Calculated properties

## gas-phase product complex In(N(CH₃)₂)Cl₂·Al(N(CH₃)₂)2Cl from the ligand exchange InCl₃ + Al(N(CH₃)₂)3, singlet
ωB97X-D3(BJ) results
d(In–Cl) for the bond broken by the reaction: 4.59 Å
Mayer bond order of the In–Cl bond broken in the reaction: 0.00
d(Al–N) for the bond broken by the reaction: 1.95 Å
Mayer bond order of the Al–N bond broken in the reaction: 0.70
r(In–N) for the bond made in the reaction: 2.17 Å
Mayer bond order of the new In–N bond made by the reaction: 0.53

## encounter complex in the gas-phase protolytic reaction of In(OH)Cl₂ with H₂O yielding In(OH)₂Cl and HCl, singlet
ωB97X-D3(BJ) results
d(In–Cl) for the bond broken by the reaction: 2.31 Å
Mayer bond order of the In–Cl bond broken in the reaction: 0.98
d(H–O) for the bond broken by the reaction: 0.97 Å
Mayer bond order of the H–O bond broken in the reaction: 0.95
r(In–O) for the bond made in the reaction: 2.29 Å
Mayer bond order of the new In–O bond made by the reaction: 0.36